Compound  Space group  Method  Magnetic moment [μB per atom]
In₅Pd₁₂Ba₂  R3̄m  r2SCAN meta-GGA  0.00
Pd₂I₂BrCl  P1  r2SCAN+rVV10  0.00
InPt  P2₁3  r2SCAN meta-GGA  0.00
Ti₂O₅B  C2/c  GGA-PBE  0.12
Ni₂Fe₆N  I4/mmm  GGA-PBE  1.70
CaNaSi₄  I4̄m2  r2SCAN meta-GGA  0.00
Mn₉Li₂O₁₆  P4̄  r2SCAN+U  0.63
CrSbTe  P21/c  r2SCAN+rVV10  1.01